reaction SiH₂Cl₂* → SiH₂Cl* + Cl* on Si-terminated TaSi₂(10-12) precovered with 7.9 CH₃ per nm², A = 1.53 nm² by rev-vdW-DF2 (remark: this method missed its lab check on clean surfaces' barriers; the layer has a lower arrangement that the search missed; the surface itself rearranges; the layer rearranges into a higher form than its reference, and a lower one may exist; the barrier may be far too high, as the top wasn't joined to the reactant; no saddle, as the path falls straight to the products; further bonds break past the saddle) → energy of the proposed path's top relative to the gas-phase reactant 1.80 eV
clean Ta-terminated θ-TaN(0001), etch step NF3(g) → 2 F (each on 3 Ta) + NF (on 3 Ta) (NF3 breaking its N-F bond), cell area 0.89 nm² by rev-vdW-DF2//r2SCAN+rVV10 (remark: not checked against measurements; its electronic state is in doubt; the surface is metastable, as it has a lower form) → adsorption energy before reaction (negative if bound) -0.39 eV, reaction energy (from the separated reactants to the product) -11.25 eV
wurtzite GaN, calcium–silicon defect pair (Ca_{Ga}–Si_{Ga}), net magnetization 1 μB (q = +1), 0 μB (q = 0) by hybrid DFT (HSE06) (remark: such values missed their lab check) → effective phonon energy (charge +1, along the +1/0 configuration coordinate) 31 meV, relaxation energy (charge 0, from the geometry of charge +1) 0.64 eV, Huang Rhys factor (charge 0, from the geometry of charge +1) 16, effective phonon energy (charge 0, along the +1/0 configuration coordinate) 35 meV, emission width at 0 K (electron capture at charge +1) 0.41 eV
hydrolytic cleavage of the Si–N bond of Si(NH₂)₂-NH in the cyclic silicon nitride cluster Si(NH₂)₂NH(SiH₂NH)₃ by aqueous acid (H₃O⁺), 3 added explicit waters, c(etchant) = 1 mol/L, along the associative path by ωB97M-V/SMD//B3LYP-D4 (remark: this method missed its lab check) → electronic energy of the third intermediate relative to the separated reactants (adduct) -128.0 kJ/mol, electronic energy of the fourth intermediate relative to the separated reactants (adduct) -124.6 kJ/mol, electronic energy of the fourth transition state relative to the separated reactants (Si-N breaks) -98.7 kJ/mol, electronic energy of the product complex relative to the separated reactants -195.4 kJ/mol
Ge(100)-(2×1):Cl (one Cl per dimer atom) with 3.1 O per nm² adsorbed, cell area 1.28 nm² by rev-vdW-DF2//r2SCAN+rVV10 (remark: a rebuilt layer, which a real surface needn't reach; r2SCAN+rVV10 missed its lab check on level shifts) → shift of the vacuum level from the unmodified surface (against the potential deep in the slab) 0.11 eV
Ir (Fm-3m), randomly placed Ti atoms on Ir sites, 12.0 per 100 lattice sites by DFT (PBEsol) → typical distance from Ti to the nearest Ti 2.86 Å, typical distance from Ti to the nearest Ir 2.64 Å, typical distance from Ir to the nearest Ir 2.68 Å
c-BAs, carbon–carbon defect pair (C_{As}–C_{As}), charge 0, Cs symmetry, local vibrational mode: the 7th highest of 12 found about its light atoms, in a phonon gap by DFT (r2SCAN) (remark: the structure may be metastable in r2SCAN; further local modes may be missing) → share of the mode's kinetic energy (on the defect's C with the shorter distance to its nearest B) 0.33, share of the mode's kinetic energy (on a B 1.73 Å from the defect's C, the higher in share of 2 such) 0.20, share of the mode's kinetic energy (on a B 1.73 Å from the defect's C, the lower in share of 2 such) 0.19, share of the mode's kinetic energy (on a B 1.59 Å from the defect's C) 0.08, share of the mode's kinetic energy (on a B 1.81 Å from the defect's C) 0.04, angle of the motion from a ⟨110⟩ direction (for the defect's C with the shorter distance to its nearest B) 1 degrees
interstitial H in amorphous InGaZnO4 (cooled at 3 K/ps), mean over sites by HSE06 (relaxed in HSE06) + transition-state theory with r2SCAN prefactors (remark: a learned potential made the glass; not checked against measurements; leaves out hops that are too fast for the theory, which lowers the mean) → log10 of the lowest-barrier hop's rate per second (charge +1, the proton moves to another O, at 400 °C) 8.3
Al₃Ir intermetallic (P6₃/mmc), unsupported Ø 0.63 nm nanowire with [0001] axial orientation, made, wire stoichiometry Al₁₂Ir₄, 16 atoms in the 1D unit cell by RPBE on rescaled r2SCAN geometries (remark: this method missed its lab check on elements' work functions; partly reconstructed from the ideal cut; counted from a Fermi level inside its gap) → work function 4.33 eV
transition state of the gas-phase reaction Mo(N(CH3)2)4 + Si(NH2)4 → Mo(NHSi(NH2)3)(N(CH3)2)3 + HN(CH3)2, singlet path; second reactant: a molecular model of an amino group; surface modeled: silicon nitride by ωB97X-D3(BJ) (remark: another of the model's groups binds in the highest saddle, which may lie too low) → magnitude of the imaginary frequency 1081 cm-1, Mo-N distance (additional bond between the two reactants) 2.38 Å, Mo-N Mayer bond order (additional bond between the two reactants) 0.34, total Hirshfeld charge on the first reactant's atoms -0.04 e
Ga(C₂H₄)(C₂H₅)₂ + NH₃ abstraction channel of the gas-phase Ga(C₂H₅)₃ + NH₂ reaction by PBE0-D3(BJ)//ωB97X-D3(BJ) (remark: the same calculation in ωB97M-V missed its lab check on activation energies) → activation enthalpy at 298 K (from separated reactants, doublet path) -71.0 kJ/mol
formation of 2 H* from surface-bound H₂ on the (211) facet of Rh with an adlayer of 2.2 acetylacetonate ligands per nm², 1.78 nm² cell, acac: acetylacetonate by optB88-vdW//rev-vdW-DF2 (remark: the same calculation in rev-vdW-DF2 missed its lab check on clean surfaces' barriers; the clean surface's cell may differ in width) → energy of the transition state less that on the clean surface, both relative to the gas 0.40 eV